Simulation summary

Q: What does r2SCAN meta-GGA give for tetragonal ThOs₂Ge₂ (I4/mmm)?
A: The unsigned quadrupole coupling constant (QCC) of Os is 115 MHz and the Os NQR frequency ν_NQR (highest line) is 57.7 MHz.

Task: estimate the r²SCAN+rVV10 result for cubic BaIrAs (P2₁3).
Answer: unsigned quadrupole coupling constant (QCC) of Ir 573 MHz and Ir NQR frequency ν_NQR (highest line) 287 MHz

Q: What does r2SCAN meta-GGA give for MnCu4Au (Pmmm)?
A: The unsigned quadrupole coupling constant (QCC) of Au is 131 MHz and the Au NQR frequency ν_NQR (highest line) is 75.4 MHz.

Task: estimate the r2SCAN meta-GGA result for tetragonal La₂IrCu (P4/mmm).
Answer: unsigned quadrupole coupling constant (QCC) of Ir 43.4 MHz and Ir NQR frequency ν_NQR (highest line) 21.7 MHz

Q: What does r2SCAN meta-GGA give for Sc2Ir2Zn (Immm)?
A: The unsigned quadrupole coupling constant (QCC) of Ir is 810 MHz and the Ir NQR frequency ν_NQR (highest line) is 437 MHz.

Task: estimate the r2SCAN meta-GGA result for orthorhombic SrIr₂Al₃ (Cmcm).
Answer: unsigned quadrupole coupling constant (QCC) of Ir 619 MHz and Ir NQR frequency ν_NQR (highest line) 310 MHz

Q: What does r2SCAN meta-GGA give for hexagonal Sc₃AuGa₅ (P-62m)?
A: The unsigned quadrupole coupling constant (QCC) of Au is 11.7 MHz and the Au NQR frequency ν_NQR (highest line) is 5.86 MHz.

Q: What does r2SCAN meta-GGA give for orthorhombic La₃PdAu₂Hg₂In (Amm2)?
A: The unsigned quadrupole coupling constant (QCC) of Au is 389 MHz, the Au NQR frequency ν_NQR (highest line) is 199 MHz, the electric field gradient Vzz at Hg is -4.15 ×10²¹ V/m², the quadrupole asymmetry parameter for mercury is 0.88, the unsigned quadrupole coupling constant (QCC) of Hg is 38.9 MHz and the Hg NQR frequency ν_NQR (highest line) is 21.8 MHz.

Q: What does r²SCAN+rVV10 give for tetragonal Ga₂BiAs (I-42d)?
A: The unsigned quadrupole coupling constant (QCC) of Bi is 17.5 MHz, the Bi NQR frequency ν_NQR (highest line) is 2.92 MHz, the electric field gradient Vzz at As is 1.14 ×10²¹ V/m², the unsigned quadrupole coupling constant (QCC) of As is 8.57 MHz and the As NQR frequency ν_NQR (highest line) is 4.29 MHz.

Task: estimate the r2SCAN meta-GGA result for Ba8PdGa2 (C2/m).
Answer: unsigned quadrupole coupling constant (QCC) of Ga 17.6 MHz and Ga NQR frequency ν_NQR (highest line) 9.58 MHz

Q: What does r2SCAN meta-GGA give for monoclinic Hf₂Pd₆Au (C2/m)?
A: The unsigned quadrupole coupling constant (QCC) of Au is 321 MHz and the Au NQR frequency ν_NQR (highest line) is 161 MHz.

Task: estimate the r2SCAN meta-GGA result for tetragonal SrHfPt (P4/nmm).
Answer: unsigned quadrupole coupling constant (QCC) of Hf 1425 MHz, Hf NQR frequency ν_NQR (highest line) 305 MHz, electric field gradient Vzz at Pt -17.7 ×10²¹ V/m² and quadrupole asymmetry parameter for platinum 0.00

Task: estimate the r2SCAN meta-GGA result for CaIr (P63/mmc).
Answer: unsigned quadrupole coupling constant (QCC) of Ir 410 MHz and Ir NQR frequency ν_NQR (highest line) 205 MHz

Q: What does r2SCAN meta-GGA give for tetragonal MgAu₂Bi (P4/mmm)?
A: The unsigned quadrupole coupling constant (QCC) of Au is 179 MHz and the Au NQR frequency ν_NQR (highest line) is 89.7 MHz.

Q: What does r2SCAN meta-GGA give for tetragonal Ti₂IrPtCu₂In₂ (P-4m2)?
A: The unsigned quadrupole coupling constant (QCC) of Ir is 21.4 MHz, the Ir NQR frequency ν_NQR (highest line) is 10.7 MHz, the electric field gradient Vzz at Pt is -1.08 ×10²¹ V/m² and the quadrupole asymmetry parameter for platinum is 0.00.

Task: estimate the r2SCAN meta-GGA result for tetragonal Fe₅Ni₂Ir (I4/mmm).
Answer: unsigned quadrupole coupling constant (QCC) of Ir 74.4 MHz and Ir NQR frequency ν_NQR (highest line) 37.2 MHz

Task: estimate the r2SCAN meta-GGA result for monoclinic CaIrZnSn (C2/m).
Answer: unsigned quadrupole coupling constant (QCC) of Ir 150 MHz and Ir NQR frequency ν_NQR (highest line) 80.5 MHz

Q: What does r²SCAN+rVV10 give for Sr2Pd4AuBi3 (P-4m2)?
A: The unsigned quadrupole coupling constant (QCC) of Au is 163 MHz and the Au NQR frequency ν_NQR (highest line) is 81.3 MHz.

Task: estimate the r2SCAN meta-GGA result for orthorhombic NiPd₅Au₂ (Pbam).
Answer: unsigned quadrupole coupling constant (QCC) of Au 54.8 MHz and Au NQR frequency ν_NQR (highest line) 27.4 MHz

Q: What does r²SCAN+rVV10 give for orthorhombic K₂AuP (Cmcm)?
A: The unsigned quadrupole coupling constant (QCC) of Au is 759 MHz and the Au NQR frequency ν_NQR (highest line) is 381 MHz.

Q: What does r2SCAN meta-GGA give for CuAu (Pmma)?
A: The unsigned quadrupole coupling constant (QCC) of Au is 89.9 MHz and the Au NQR frequency ν_NQR (highest line) is 45.0 MHz.

Q: What does r²SCAN+rVV10 give for orthorhombic CsHg₂S₂Br (Pmmn)?
A: The unsigned quadrupole coupling constant (QCC) of Hg is 671 MHz and the Hg NQR frequency ν_NQR (highest line) is 339 MHz.

Q: What does r2SCAN meta-GGA give for monoclinic Mg₂IrZn₂ (C2/c)?
A: The unsigned quadrupole coupling constant (QCC) of Ir is 173 MHz and the Ir NQR frequency ν_NQR (highest line) is 92.3 MHz.

Q: What does r2SCAN meta-GGA give for monoclinic Ba₂Sr₃Ga₂ (C2/m)?
A: The unsigned quadrupole coupling constant (QCC) of Ga is 26.6 MHz and the Ga NQR frequency ν_NQR (highest line) is 13.6 MHz.